Computed values

A Zn atom (neighbours O at 1.87, 1.95 and 1.96 Å; nearest metal Ga at 3.10 Å) in amorphous InGaZnO4 of low density (5.24 g/cm³) (defect-free, quenched sample 3) was studied in HSE06 ΔSCF on r2SCAN geometries (remark: not checked against measurements; a learned potential made the glass), where its Zn 2p core-level binding energy shift relative to the Zn average in the defect-free film equals 0.85 eV.